crystal & system & theory & remark & net s spin on the atom (in its PAW sphere) [electrons] & net p spin on the atom (in its PAW sphere) [electrons] & net d spin on the atom (in its PAW sphere) [electrons] \\
\hline
amorphous In-Ga-Zn oxide (In:Ga:Zn = 10:1:1) & In atom (neighbours O at 2.10, 2.15, 2.20, 2.25 and 2.63 Å; H at 1.98 Å; nearest metal Zn at 3.07 Å; 1.98 Å from the defect) at an O vacancy holding one H (charge 0; as H on metal; the missing O was bonded to 4 In; nearest metals In at 1.9 Å, In at 2.0 Å, In at 2.5 Å, In at 2.9 Å and In at 4.1 Å) & DFT (r2SCAN) & a learned potential made the glass; it may ionize in a larger cell; this form is never the stable one in HSE06 & 0.020 & 0.017 & 0.011 \\
amorphous oxide with a metal composition of In:Ga:Zn = 2:1:3 & Zn atom (neighbours O at 1.89, 1.93, 2.10 and 2.12 Å; nearest metal Zn at 2.89 Å; 2.23 Å from the defect) at an O vacancy holding one H (charge 0; as H on metal; the missing O was bonded to 1 In and 2 Zn; nearest metals Zn at 1.9 Å, In at 2.2 Å, Zn at 2.2 Å, In at 2.8 Å and Zn at 3.1 Å) & DFT (r2SCAN) & a learned potential made the glass; it may ionize in a larger cell; this form is never the stable one in HSE06 & 0.004 & 0.017 & 0.020 \\
a-InGaZnO$_{4}$ at a low density of 5.24 g/cm³ & Zn atom (neighbours O at 1.92, 1.92 and 1.96 Å; nearest metal Ga at 2.66 Å; 2.22 Å from the defect) at an O vacancy holding one H (charge 0; as H on metal; the missing O was bonded to 2 In and 2 Zn; nearest metals In at 2.0 Å, Zn at 2.2 Å, Zn at 2.2 Å, In at 2.2 Å and Ga at 2.7 Å) & LAK on r2SCAN geometries & a learned potential made the glass; it may ionize in a larger cell; this form is never the stable one in HSE06 & 0.035 & 0.041 & 0.032 \\
amorphous Ga-Zn mixed oxide with a molar Ga-to-Zn ratio of 2:1 & Ga atom (neighbours O at 1.79, 1.83 and 1.89 Å; H at 1.66 Å; nearest metal Zn at 3.05 Å; 1.66 Å from the defect) at an O vacancy holding one H (charge 0; as H on metal; the missing O was bonded to 3 Ga; nearest metals Ga at 1.7 Å, Ga at 2.0 Å, Ga at 2.0 Å, Zn at 3.5 Å and Ga at 3.5 Å) & HSE06 on r2SCAN geometries & a learned potential made the glass; this form is never the stable one in HSE06 & 0.029 & 0.051 & 0.011 \\